Computed values

| Crystal | Space group | System | Method | Remark | Result |
|---|---|---|---|---|---|
| InV2O6(010) surface | #5 | InO2-terminated, with V beneath, from the bulk band edges | HSE06 | - | E_vac − E_CBM 4.42 eV |
| Sr2ZnP2 | #72 | Cr substitutional on Zn, at the defect's most favorable μ limit | r²SCAN+rVV10 with HSE06 band edges | further charges may be stable | ΔH_f (E_F = E_VBM + E_g/2) 0.45 eV |
| Sr3Ga2P4 | #15 | Mg substitutional on Ga, at the defect's most favorable μ limit | r²SCAN with HSE06 band edges | - | E_f(q = +1, E_F = E_VBM) 1.03 eV; E_f(q = 0, E_F = E_VBM) 0.98 eV; E_f(q = -1, E_F = E_VBM) 1.00 eV |
| Mg2B2O5 | P-1 | neutral O vacancy, site 2i at 0.06 0.86 0.3, O-rich | r2SCAN | - | formation energy 6.19 eV |